First-principles data

Calculations on the (001) surface plane of tetragonal Zr5Se4 [No. 87] (t_film = 7.2 Å) with r2SCAN yield a work function of 3.35 eV.
With EV93, we obtain for the (001) surface plane of tetragonal SnCu8 [No. 139] (t_film = 7.4 Å) (remark: doubtful: the k-mesh, or the interpolation on it, may be too coarse) a work function of 3.91 eV.
Calculations on the (100) surface plane of orthorhombic Ru5Nb [No. 65] (t_film = 3.8 Å) with optB88-vdW yield a work function of 4.16 eV.
With PBEsol, we obtain for the (110) surface plane of monoclinic AlTi8Sb2 [No. 12] (t_film = 11.8 Å) a work function of 3.74 eV.
Calculations on a (001) film of WAl (about 11 Å thick, with Ni for the outermost Al) with PBEsol yield a work function of 4.26 eV.
With SOGGA, we obtain for a (100) film of BaIn3Bi (about 7 Å thick, with Ga for the outermost In) a work function of 3.18 eV.
With LDA, we obtain for the (0001) surface plane of trigonal CoRu2 [No. 164] (t_film = 18.9 Å) (remark: doubtful) a work function of 5.57 eV.
Calculations on the (11-20) surface plane of rhombohedral Al2Pt4YMg [No. 166] (t_film = 10.7 Å) with r²SCAN+D3(BJ)-ATM yield a work function of 4.35 eV.
Calculations on the (11-20) surface plane of trigonal Ga2Mo3VC2 [No. 156] (t_film = 7.5 Å) with LDA yield a work function of 4.39 eV.
With HSE12s, we obtain for the (110) surface plane of tetragonal Zn3LaCa2 [No. 123] (t_film = 10.2 Å) a work function of 2.97 eV.
Calculations on the (0001) surface plane of rhombohedral Al4Ni2Co [No. 166] (t_film = 6.5 Å) with r2SCAN yield a work function of 4.58 eV.
Calculations on the (110) surface plane of tetragonal Rh2SrSiGe [No. 129] (t_film = 4.2 Å) with r2SCAN yield a work function of 3.56 eV.